- α-quartz silica in P3₂21, no. 154, Irᵢ, charge 0, spin 1/2, about C1 symmetry, nucleus: O with 2 Si at 1.61 Å, 3.35 Å from the atom with the most spin: DD-PBE0 on HSE06 geometries isotropic hyperfine parameter a for ¹⁷O -2.64 MHz, anisotropic ¹⁷O hyperfine coupling constant b (A∥ = a + 2b) -0.47 MHz, ¹⁷O nuclear quadrupole coupling e²Qq/h -5.28 MHz, N↑ − N↓ in the atom's Voronoi cell 0.002 electrons
- HfO₂ (amorphous, 6.7 surface OH per nm²), C atom (bonded to N and 3 C) of intact adsorbed tBuNH2, adsorbate coverage of 0.84 per nm²: r²SCAN on r²SCAN+rVV10 geometries (remark: one small patch, and a learned potential made the glass) net Bader charge of the carbon atom in the ground state 0.36 e, final-state Bader charge of C, including the core-hole charge -0.72 e, Bader electron gain ΔN of the adsorbate in response to core ionization (overestimates the transferred charge) 0.11